Calculated properties

gas-phase proton-transfer reaction SiH2(CH3)2 + H2 → SiH3CH3 + CH4 by transition-state theory with Eckart tunneling on PW6B95-D3(BJ)//ωB97X-D3(BJ) (remark: the same calculation in ωB97M-V missed its lab check on rates) → log10 of the rate constant in cm³ molecule⁻¹ s⁻¹ (100 °C, high-pressure limit) -52.1, log10 of the rate constant in cm³ molecule⁻¹ s⁻¹ (200 °C, high-pressure limit) -43.9, log10 of the rate constant in cm³ molecule⁻¹ s⁻¹ (300 °C, high-pressure limit) -38.4, log10 of the rate constant in cm³ molecule⁻¹ s⁻¹ (400 °C, high-pressure limit) -34.5
TiC (Fm-3m), He trapped at a vacancy of C, He next to 6 Ti and 12 C by PBEsol on rescaled r²SCAN geometries (remark: not checked against measurements) → binding energy of interstitial He to the vacancy (positive if they attract, without zero-point energy) 2.61 eV, binding energy of interstitial He to the vacancy (positive if they attract, with zero-point energy from r2SCAN) 2.63 eV
gaseous SnBr4, name: tin tetrabromide by binary-encounter-Bethe (BEB) theory on G0W0 levels//ωB97X-D3(BJ) (remark: not checked against measurements) → electron energy at the peak of the ionization cross section 60 eV
Co substituting for Ti at the coincidence interface of C54 TiSi2(001) with two sheets of graphene, 0.59 nm² per solute atom, 1:4 surface-cell supercell match, 0.1° in-plane twist, strain of -2.8% and -3.4% applied to graphene, a < b < c by r²SCAN+rVV10 (remark: not checked against measurements; an idealized interface, with no sites tried inside the graphene; the fracture surfaces are metastable) → free-surface segregation energy from a substitutional site in bulk TiSi2 (negative if bound) (solute on the TiSi2 fracture surface) -1.68 eV